DFT results

Formula	Case	Method	Remark	Result
a free-standing (001) film of 6 cation layers cut from monoclinic (P21/c) ZrO2	with 2 × (O replaced by NH) on each face per 27 Å² cell	r2SCAN+rVV10	not checked against measurements	surface energy γ (mean of both faces, relative to the crystal and free NH3 and H2O at 0 K) 3.1 J/m2; total energy referenced to the monoclinic (P21/c) bulk crystal and isolated NH₃ and H₂O at T = 0 K 859.9 meV per cation; energy of reaction of the bare film with NH₃ to release H₂O, per O replaced by NH (exothermic if negative) 1.050 eV
a free-standing (101) film of 8 cation layers cut from polar orthorhombic (Pca21) HfO2	polar axis c, with 1 × (O replaced by N on the positive face and H⁺ added on the negative face) per 36 Å² cell	LDA on r2SCAN+rVV10 geometries	not checked against measurements	surface energy γ (mean of both faces, relative to the crystal and free NH3 and H2O at 0 K) 2.2 J/m2; total energy referenced to the monoclinic (P21/c) bulk crystal and isolated NH₃ and H₂O at T = 0 K 672.8 meV per cation; bulk energy difference ΔE, parent phase minus monoclinic (P21/c) phase 48.6 meV per cation; E(modified film + released H₂O) − E(bare film + consumed NH₃), per pair of charges added to the faces -0.036 eV